When LiNi6O7 (R-3) is calculated with r²SCAN, the shear modulus is 93 GPa and the Young's modulus is 242 GPa.
We ran r²SCAN on TiW3 (R-3m) and found that its crystal density is 15.66 g/cc, its E_hull (compound itself excluded from the hull) is 38 meV per atom, its cohesive energy Ec is 7.19 eV/atom and its electronic DOS g(EF) is 0.71 per eV per atom.
When Fe8Co7Cu (Pm-3m) is calculated with GGA-PBEsol, the smallest principal value of the phonon-limited resistivity tensor at 300 K is 2.93 μΩ·cm, the average current spin polarisation with electron–phonon scattering alone is 94 %, the abs(mean current spin polarization), e–ph scattering only is 94 % and the phonon-limited current spin polarization P, maximized over direction is 94 %.
When wurtzite MgO (P63mc) is calculated with r2SCAN, an upper bound, the polar well depth is -52.0 meV per atom and the polarisation reversal barrier is 56.3 meV per atom.
When Sr2GeI2 (P2_1/m) is calculated with r2SCAN+rVV10, the V/N is 36.2 Å³ per atom.
When VO(AsO4) (vanadyl arsenate) (C2) is calculated with r2SCAN+U, the bulk modulus is 40 GPa.
We ran r²SCAN on BaSrAgInP2H2 (Pmna) and found that its shear modulus is 27 GPa and its Young's modulus is 67 GPa.
When Li3SmAt6 (C2/m) (wavelength: 193) is calculated with HSE06 with independent particles, at long wavelengths, the static refractive index (HSE06, independent-particle approximation) is 2.19 and the HSE06 independent-particle birefringence in the long-wavelength limit is 0.021.
We ran r²SCAN on Ac4AsS3 (R-3m) and found that its shear modulus is 39 GPa and its Young's modulus is 99 GPa.
When orthorhombic cesium perrhenate is calculated with HSE06, the calculated electronic band gap is 5.97 eV.
When Si5C2N4 (P31m) is calculated with HSE06, the calculated electronic band gap is 5.19 eV.
We ran Boltzmann equation in the hybrid HSE06 on Cu6AlTa7O22 (R-3) (temperature: 300) and found that its mean relative phonon linewidth at 300 K (HSE06) is 9.5 %.